Computed values

Ca4FeO5 (space group I4/m), (100) surface, 7.3 Å film / HSE06 / magnetic moment per atom: 0.40 μB/atom